Computed values

crystal, system, theory, remark, "σ_peak (O K-edge absorption, 1st of 2 peaks) [Mb]", X-ray absorption cross-section σ at the 2nd of 2 O K-edge peaks [Mb]
low-density amorphous InGaZnO4 (5.53 g/cm³), "O atom (neighbours Ga at 1.89 Å (which has 4 O), In at 2.06 Å (5 O), In at 2.16 Å (6 O)), melt-quench model no. 6, without defects, 1 eV smearing, energy calibration from the experimental ZnO peak position", r2SCAN with a full core hole, not checked against measurements; a learned potential made the glass, 1.25, 0.90